DFT results

At the AM05 level, rhombohedral PbMgSeTe [No. 160] shows an E_form of -0.7 eV atom⁻¹.

At the DFT-PBE level, CoPt3Si4 [I4mm] shows an E_form of -0.6 eV atom⁻¹.